Crystal, Case, Method, Remark, Binding energy (positive if bound) relative to a free S atom (charge +2 before and after) [eV]
defect complex of an oxygen vacancy and an added sulfur atom near the a-HfO2/a-In2O3 heterointerface, "in the amorphous HfO2, 5.4 Å away from interface 1", HSE, one site in one model; a nearby site is lower; a lower state of another sort isn't counted; a lower structure may be missing; not checked against measurements, 2.15